Computed values

DFT-LDA predicts that a two-dimensional structure of MoReS4 has a work function φ of 4.71 eV.

DFT (PBEsol) predicts that B1 SiC has a crystallographic density Dx of 4.062 g/cm³, a mean distance to the closest neighbouring atom of 2.016 Å, a unit-cell parameter a of 4.032 Å and a shortest interatomic distance involving Si of 2.016 Å. When SiC (phase not stated) is measured, the density is 3.17 g/cm³ (293 K).